pristine (010) facet of β-phase Ga2O3, C atom (bonded to O and Mo, and to O of the surface) of intact adsorbed Mo(CO)6, surface concentration Γ = 0.73 nm⁻² / r2SCAN+rVV10 (remark: the surface is metastable, as it has a lower form) / d_C-O: 1.25 angstrom / d_C-Mo: 2.25 angstrom / C(adsorbate)-O(surface) bond distance: 1.34 angstrom / vertical position with respect to the top non-H surface atom prior to adsorption: 1.1 angstrom
TS for gas-phase activation of HF by RhCl(CO) via oxidative addition to form RhHClF(CO), along the singlet reaction coordinate / ωB97X-D3(BJ) / length of the F-H bond being cleaved: 1.38 angstrom / Mayer bond order (MBO) of the F–H bond being broken: 0.28 / distance between the Rh and F atoms of the bond being made: 2.03 angstrom / Mayer bond order of the developing rhodium–fluorine bond: 0.47 / distance between the Rh and H atoms of the bond being made: 1.56 angstrom / Mayer bond order of the developing rhodium–hydrogen bond: 0.66
ZrN(100) slab, initially bare, with H surface coverage of 2.4 atoms per square nanometre, 0.84 nm^2 surface supercell / r2SCAN+rVV10 / broken backbonds per supercell: 0
substitutional nitrogen (N_O) near the interface in an amorphous HfO2-on-InGaZn4O7 stack, both layers amorphous, 6.5 Å into the amorphous InGaZn4O7 from interface 2, at a site bonded to 1 Ga + 1 In + 2 Zn, Fermi level at the VBM of amorphous InGaZn4O7, against N2 molecules and O2 molecules / r²SCAN (remark: one site in one model; not checked against measurements) / formation energy of the 0 charge state: 4.63 eV / formation energy of the -1 charge state: 5.34 eV
otherwise H-terminated Si(110), band of the Ge-H stretch of GeH3 bonded to Si (4 modes per cell) at the reacting site after the step Ge2H6(g) → GeH3* + GeH3* (at two top atoms that face each other across a trough (bare Si and bare Si)), supercell cross-section 1.3 nm² / PBEsol (remark: not checked against measurements; the product may have lower forms) / infrared band strength per cell for out-of-plane polarisation: 49 km/mol
(101)-oriented α-cristobalite SiO2 with 2.4 O–TMS and 2.4 OH surface groups per 100 Å², band of the Si-C stretch of CH3 bonded to Si (one mode per cell) at the reacting site after the step O-H* + HfCl4 → O-HfCl3* + HCl, supercell cross-section 1.6 nm² / r2SCAN+rVV10 (remark: such values missed their lab check in r2SCAN+rVV10; one of several forms of this termination; the product may have lower forms; less sure, as it couples to atoms that were held) / harmonic frequency: 670 cm⁻¹
hydrogen-terminated 4H-SiC(0001) with one Si-H bond per top-layer Si atom, etch step (*C)3Si• + Br2(g) → (*C)3SiBr + Br(g) (the dangling bond taking Br from Br2), supercell cross-section 0.98 nm² / rev-vdW-DF2//r2SCAN+rVV10 (remark: not checked against measurements; on the hexagonally stacked one of this polytype's two terraces; without the halogen atom's spin-orbit coupling) / E(separated products) − E(separated reactants): -1.75 eV / reaction energy before product desorption (relative to isolated reactants): -2.20 eV
wurtzite AlN (P63mc), Ga on Al's site next to interstitial N, charge +1, spin 1, about Cs symmetry, nucleus: N with 1 N at 1.27 Å and 2 Al at 1.88 Å, part of the defect, 1.27 Å from the atom with the most spin / HSE06 / smallest-magnitude principal value of the ¹⁴N hyperfine tensor: 8.25 MHz / ¹⁴N A-tensor eigenvalue of intermediate magnitude: -12.5 MHz / A(¹⁴N) principal value (largest in magnitude): 34.3 MHz / core polarisation term of the ¹⁴N isotropic HFCC: -21.8 MHz
clean GaAs(001) β2(2×4), reaction AsH2C(CH3)3(g) → AsHC(CH3)3* + H* (dissociative adsorption) at the two atoms of one dimer (bare As and bare As), one of the top dimers, in-plane cell area 2.55 nm² / r2SCAN+rVV10 / length of the newly formed As-As bond in the product: 2.53 angstrom / new H-As bond length in the product: 1.51 angstrom
surface decomposition of PH3* to PH2* + H* on the Si termination of Mo5Si3(110) / optB88-vdW//rev-vdW-DF2 (remark: the same calculation in rev-vdW-DF2 missed its lab check) / activation energy from the adsorbed reactant: 0.05 eV / transition-state energy referenced to the vapour-phase reactant: -1.27 eV
reaction Ta((CH3)3CN)(N(CH3)2)3(NH)* → Ta((CH3)3CN)(N(CH3)2)2(NH)* + N(CH3)2* on N-terminated ε-TaN(10-11) / rev-vdW-DF2 (remark: this method puts whole depositions too far uphill) / energy of reaction with all species adsorbed separately: -1.43 eV
adsorbed NH3 on Al/Ru-terminated RuAl(110) / detailed balance with unit sticking on rev-vdW-DF2 (remark: this method missed its lab check on binding energies) / log10 of the desorption rate constant in s⁻¹ at 200 °C: 4.8 / log10 of the desorption rate constant in s⁻¹ at 300 °C: 6.6 / log10 of the desorption rate constant in s⁻¹ at 400 °C: 7.8